O vacancy in the vicinity of the a-InGaZn₄O₇/a-Al₂O₃ interface, a-InGaZn₄O₇ side, 3.8 Å from interface 2, local coordination 1 Ga + 1 In + 1 Zn by r²SCAN (remark: one site in one model; a metastable level in HSE06; the glass itself may hold the carrier; the same calculation in HSE06 missed its lab check) => (+1/0) charge transition level above the VBM of amorphous InGaZn₄O₇ 0.62 eV
extra O atom at an interstitial site near the amorphous HfO₂/amorphous InGaZn₄O₇ interface, 0.5 Å into the amorphous InGaZn4O7 from interface 1, bonded to 1 Ga + 1 Hf + 1 O at charge 0, bonded to 1 Ga + 1 Hf + 2 Zn at charge -2 by HISS (remark: one site in one model; a metastable level in HSE06; the same calculation in HSE06 missed its lab check) => (-1/-2) charge transition level above the VBM of amorphous InGaZn₄O₇ 2.20 eV